First-principles data

Task: estimate the rev-vdW-DF2 result for adsorbed SiClCH₂CHCH₂ on Si-terminated CoSi₂(111).
Answer: q_ads (Bader) -0.81 e, ΔΦ upon adsorption (1 adsorbate per 1.12 nm²) -0.46 eV and highest-frequency harmonic mode of the adsorbate 2984 cm⁻¹

Task: estimate the ωB97X-D3(BJ) result for the gas-phase oxidative addition Ir(C2H4)Cp + SiH2Cl2 → IrH(SiHCl2)(C2H4)Cp.
Answer: Ir partial charge in the first reactant (Hirshfeld scheme) 0.16 e, r(Si-H) for the reacting bond of reactant 2 1.47 Å, Mayer bond order of the second reactant's reacting silicon–hydrogen bond 0.94 and q_Hirshfeld(Si) in reactant 2 0.35 e

Q: What does RPBE//r²SCAN+rVV10 give for the reaction SiH3Cl(g) → SiH3* + Cl* (dissociative adsorption; SiH3 goes to the C atom and Cl to the Si atom) at two bonded surface atoms (bare Si and bare C) on otherwise H-terminated 4H-SiC(112̄0) (surface cell area 1.07 nm²) (remark: not checked against measurements)?
A: The adsorption energy before reaction, E(adsorbed) − E(separated) is 0.21 eV and the overall reaction energy, from the separated reactants to the product is -1.42 eV.

Q: What does scalar-relativistic LDA give for the Ni + Xe system (two neutral atoms in free space) (lowest state found, classical two-body scattering using the repulsive portion of V(R), COM collision energy) (remark: not checked against measurements)?
A: The cross section for momentum transfer at an energy of 100 eV is 4.25 Å², the cross section for momentum transfer at an energy of 300 eV is 2.76 Å², the cross section for momentum transfer at an energy of 1000 eV is 1.55 Å² and the cross section for momentum transfer at an energy of 3000 eV is 0.822 Å².

Task: estimate the r²SCAN+rVV10//rev-vdW-DF2 result for *SiCl₃I → *SiCl₂I + *Cl on t-MoSi₂(112) (tetragonal phase, Si-terminated) (remark: not checked against measurements).
Answer: ΔrE for separately adsorbed species -1.61 eV

Task: estimate the PBEsol (partly with r²SCAN force constants) + T-matrix and Boltzmann transport result for a W substitutional on B (W_B) in zincblende BP (defect charge +1, spin moment 2 μB, phonon-electron scattering not included) (remark: the same calculation in r2SCAN missed its lab check on dopants that give free carriers; leaves out scattering by the defect's spin or reorientation; from a small supercell, whose images affect the defect strongly).
Answer: lattice thermal conductivity at 300 K for a defect concentration of 1 × 10¹⁷ cm⁻³ 488 W/m-K, κ_lat(300 K) at a defect concentration of 1×10¹⁸ cm⁻³ 449 W/m-K, κ_lat(300 K) at a defect concentration of 1×10¹⁹ cm⁻³ 302 W/m-K and lattice contribution to the thermal conductivity at 300 K with 1 × 10²⁰ defects per cm³ 106 W/m-K

Q: What does r²SCAN+rVV10//rev-vdW-DF2 give for CN adsorbed on Rh(111) (remark: the same calculation in rev-vdW-DF2 missed its lab check; the slab's lower magnetic state isn't used)?
A: The formation energy relative to CH₄(g), NH₃(g) and H₂(g) is 2.32 eV.

Q: What does B2GP-PLYP-D3(BJ)//ωB97X-D3(BJ) give for the gas-phase dissociation In(CH2SiMe3)Cl2 → InCl2 + CH2SiMe3 (remark: not checked against measurements)?
A: The bond strength (BDE, 0 K) is 2.78 eV.

Task: estimate the HSE06 result for the C-Sn pair (C_O–Sn_Si) in α-quartz SiO₂ (P3₂21, #154) (charge +1, spin 1/2, about C1 symmetry, nucleus: Si with 4 O at 1.59 to 1.70 Å, 2.93 Å from the atom with the most spin) (remark: this charge is never the stable one; the isotropic part lacks core polarization).
Answer: ²⁹Si isotropic hyperfine coupling constant -23.2 MHz and anisotropic ²⁹Si hyperfine constant b (A∥ = a + 2b) -2.00 MHz

Q: What does rev-vdW-DF2 give for the Ni_Sc defect 2.6 Å beneath the Al/Sc-terminated (111) surface of Al₃Sc?
A: The height of the nickel atom over the uppermost atoms of the pristine surface is -2.94 Å, the Ni displacement from the ideal lattice site is 0.58 Å, the r(Ni–nearest Al) is 2.48 Å, the QTAIM charge of Ni is -1.50 e and the maximum host-atom displacement is 0.27 Å.

Q: What does LAK with a full core hole on r²SCAN geometries give for an O atom (neighbours Ga at 1.91 Å (which has 5 O), Zn at 2.00 Å (4 O), In at 2.08 Å (5 O), Zn at 2.27 Å (5 O)) in non-crystalline In–Ga–Zn oxide with [In]:[Ga]:[Zn] = 1:2:1 (undefected host, quenched structure no. 3, broadening width 1 eV, energies corrected to reproduce the experimental peak in ZnO) (remark: such values missed their lab check; a learned potential made the glass)?
A: The photon energy at which the O K-edge absorption cross section first reaches 0.25 Mb is 532.13 eV, the O K-edge absorption centroid position in the 528–548 eV window is 538.21 eV and the X-ray energy at which the O K-edge absorption has its only peak is 536.6 eV.

Task: estimate the HSE06-D3(BJ)//r²SCAN+rVV10 result for the etch step (*N)2SiF2 + CHF3(g) → (*N)SiF3 + *N(CHF2) (CHF3 breaking the Si-N back bond; once the site has reacted with 1 HF) on amorphous Si₃N₄ with F and NH surface densities of 4.3 and 4.3 nm⁻², respectively (Si site with initial bond lengths Si-F 1.58, 1.58 Å and Si-N 1.72, 1.74 Å, breaking the 1.72 Å bond, 1.16 nm² cell) (remark: one patch of a glass that a learned potential made; one site of one small amorphous model; the surface is metastable, as it has a lower form).
Answer: calculated pre-reaction bandgap of the thin slab with surface states 5.04 eV, highest occupied level of the slab relative to the vacuum level before reaction -6.97 eV, vacuum-aligned LUMO level of the starting slab -1.93 eV and calculated band gap of the thin slab at the transition state, including surface states 2.20 eV